First-principles data

Formula & Case & Theory & Permanent electric dipole moment (μ) [D] \\
\hline
gaseous MgC4H10O, the monomer of Mg4(OiPr)4(Me)4 & from the P2/c structure with 2 formula units per primitive unit cell & rev-vdW-DF2 & 0.48 \\